Calculated properties

Crystal; Space group; Case; Functional; Formation enthalpy [eV]
Hf5Ta2C7; #2; neutral B at an interstitial site (B_i), 28-atom simulation cell, with respect to the elemental phases; PET-OMAD-S (machine-learned potential); 3.1